Simulation summary

| crystal | space group | method | remark | alloy formation enthalpy from the P3̄m1 parent compounds Rb₂NaIrBr₆ and K₂NaIrBr₆ [meV per atom] |
|---|---|---|---|---|
| KRb₃Na₂Ir₂Br₁₂ | Cm, monoclinic | DFT-LDA | doubtful: it includes the strain energy of another functional's geometry | 0.062 |